Calculated properties

PET-OMat-S (machine-learned potential) predicts that CrSn2 [P6222] (remark: without LO-TO splitting) has a highest zone-center phonon frequency of 194 cm⁻¹.